Q: What does HSE give for the (11-20) surface of Mg2Pd4In3 (P-3m1) (4.5 Å film) (remark: doubtful: it includes the strain energy of another functional's geometry)?
A: The surface energy is 0.92 J/m².

Q: What does r²SCAN give for Ti4Co3Pd (11-20) (R-3m) (8.5 Å thick) (remark: doubtful)?
A: The surface energy is 1.98 J/m².

Task: estimate the vdW-DF-C09 result for KMnTe2 (100) (I-4m2) (6.4 Å thick) (remark: doubtful: it includes the strain energy of another functional's geometry).
Answer: surface energy 0.60 J/m²

Q: What does optB88-vdW give for Zr2CoSi (010) (Pmc2_1) (15.9 Å thick) (remark: doubtful: it includes the strain energy of another functional's geometry)?
A: The surface energy is 2.22 J/m².

Task: estimate the r2SCAN+rVV10 result for the (100) surface of Zr2FeSi2 (P4/mbm) (9.2 Å film).
Answer: surface energy 2.42 J/m²

Q: What does DFT-LDA give for the (100) surface of In2GaP2Sb (I-4m2) (6.3 Å film) (remark: doubtful: it includes the strain energy of another functional's geometry)?
A: The surface energy is 0.70 J/m².

Q: What does MS0 give for Mg2Cd2HgTe5 (100) (Imm2) (9.2 Å thick) (remark: doubtful: it includes the strain energy of another functional's geometry)?
A: The surface energy is 0.27 J/m².

Q: What does HSE give for BaS3 (100) (Aea2) (10.3 Å thick)?
A: The surface energy is 0.25 J/m².

Task: estimate the DFT-LDA result for Rh3Pd (100) (I4/mmm) (7.6 Å thick) (remark: doubtful: it includes the strain energy of another functional's geometry).
Answer: surface energy 2.79 J/m²

Task: estimate the GGA-PBEsol result for ordered Sr0.5Ca0.5Ga (110) (Amm2) (9.1 Å thick).
Answer: surface energy 0.70 J/m²

Q: What does r2SCAN+rVV10 give for the (100) surface of Hf2Co2Au (P4/mbm) (10.4 Å film) (remark: doubtful: it includes the strain energy of another functional's geometry)?
A: The surface energy is 2.46 J/m².

Q: What does SevenNet-l3i5 (machine-learned potential) give for ordered Hf0.5Zr1.5Au (110) (P4mm) (9.2 Å thick)?
A: The surface energy is 1.27 J/m².

Q: What does SevenNet-0 (machine-learned potential) give for Th2Ge (101) (I4/mcm) (4.6 Å thick)?
A: The surface energy is 0.95 J/m².

Task: estimate the MACE-MPA-0 (machine-learned potential) result for the (010) surface of MgHgS2 (Cm) (8.2 Å film).
Answer: surface energy 0.32 J/m²

Q: What does HSE give for Np (100) (P4/nmm) (4.6 Å thick) (remark: doubtful: it includes the strain energy of another functional's geometry)?
A: The surface energy is 1.67 J/m².

Task: estimate the GGA-PBEsol result for the (010) surface of TiRuO3 (P21/m) (11.0 Å film).
Answer: surface energy 1.51 J/m²

Q: What does r2SCAN+SOC give for Au5Ag4Ge (101) (P4/mmm) (8.6 Å thick) (remark: doubtful: it includes the strain energy of another functional's geometry)?
A: The surface energy is 0.99 J/m².

Task: estimate the GGA-PBEsol result for the (110) surface of CaY2Cu (P4/mmm) (9.9 Å film).
Answer: surface energy 0.83 J/m²

Task: estimate the PET-OMat-S (machine-learned potential) result for the (110) surface of Hf2TaNi (P4/mmm) (6.6 Å film).
Answer: surface energy 1.71 J/m²

Task: estimate the HSE result for Sr2MgBi2 (110) (Cmc2_1) (14.1 Å thick).
Answer: surface energy 0.73 J/m²

Task: estimate the MACE-MPA-0 (machine-learned potential) result for WIr3 (111) (Pm-3m) (4.5 Å thick).
Answer: surface energy 2.44 J/m²

Task: estimate the DFT-LDA result for NiCuAl2 (11-20) (R3m) (6.8 Å thick) (remark: doubtful: it includes the strain energy of another functional's geometry).
Answer: surface energy 1.72 J/m²

Task: estimate the r2SCAN+rVV10 result for NbW (010) (Cmmm) (9.1 Å thick).
Answer: surface energy 3.05 J/m²

Q: What does optB88-vdW give for Ti3Mo2Al (101) (P4/mmm) (12.1 Å thick) (remark: doubtful: it includes the strain energy of another functional's geometry)?
A: The surface energy is 2.55 J/m².

Q: What does DFT-LDA give for Cu2InAlS2Se2 (100) (C2) (11.0 Å thick) (remark: doubtful: it includes the strain energy of another functional's geometry)?
A: The surface energy is 1.00 J/m².

Q: What does MACE-MPA-0 (machine-learned potential) give for the (010) surface of In4GaTe5 (Immm) (12.3 Å film)?
A: The surface energy is 0.11 J/m².

Q: What does EAM (force field) give for the (101) surface of Pt4PdAu (P4/mmm) (10.8 Å film)?
A: The surface energy is 2.05 J/m².

Q: What does HISS give for Sc4TiN4 (100) (I4/m) (10.4 Å thick) (remark: doubtful: it includes the strain energy of another functional's geometry)?
A: The surface energy is 1.97 J/m².

Q: What does SevenNet-l3i5 (machine-learned potential) give for the (10-10) surface of Y2Pt3Cu (P63/mmc) (4.7 Å film)?
A: The surface energy is 1.10 J/m².

Q: What does vdW-DF3-opt1 give for MgAuP (11-20) (P3m1) (10.3 Å thick) (remark: doubtful: it includes the strain energy of another functional's geometry)?
A: The surface energy is 0.80 J/m².

Q: What does HISS give for Y4CoAg (100) (C2/c) (8.1 Å thick) (remark: doubtful: it includes the strain energy of another functional's geometry)?
A: The surface energy is 1.01 J/m².

Task: estimate the PET-OMat-S+D3(BJ) (machine-learned potential) result for Mg2ZnN2 (110) (I4/mmm) (6.6 Å thick).
Answer: surface energy 0.97 J/m²